Computed values

PBEsol run on L12 CuNi3, at a pressure of 6 GPa finished: average volume per atom = 10.3 A^3/atom
PET-OMat-S (machine-learned potential) run on tetragonal Li3SeS2 in P4/mmm, No. 123, at a pressure of 20 GPa finished: average volume per atom = 12.3 A^3/atom
MACE-MPA-0+D3(BJ) (machine-learned potential) run on rhombohedral ordered Mg0.5Zn0.5Sn0.5Ge0.5O3 in R3, No. 146, at a pressure of 6 GPa finished: average volume per atom = 10.4 A^3/atom
SevenNet-l3i5 (machine-learned potential) run on cubic Zn6MnO8 in Fm-3m, No. 225 finished: average volume per atom = 10.6 A^3/atom
PBEsol run on Sc3RuIr2P3 in Amm2 finished: average volume per atom = 14.7 A^3/atom
PBE+D3(BJ) run on BiSbS3 in R3m finished: average volume per atom = 24.5 A^3/atom
PBE+D3(BJ) run on As3InS3Se3 in R3m finished: average volume per atom = 21.6 A^3/atom
SevenNet-l3i5 (machine-learned potential) run on tetragonal CoNiCuAl in I-4m2, No. 119 finished: average volume per atom = 11.6 A^3/atom
PET-OMat-S (machine-learned potential) run on monoclinic Cd3Mg3SeTe5 in Cm, No. 8 finished: average volume per atom = 34.0 A^3/atom
PBE run on hexagonal LaCeBr6 in P-6, No. 174, ε_[0001] = +3%, uniaxial finished: average volume per atom = 31.9 A^3/atom
PBE run on orthorhombic Ru5Pt3 in Pmm2, No. 25, ε_[100] = +2%, uniaxial finished: average volume per atom = 14.6 A^3/atom
PBE+D3(BJ) run on orthorhombic Sb2SSeI2 in Pmn2_1, No. 31, -3% biaxial strain parallel to (001) finished: average volume per atom = 29.0 A^3/atom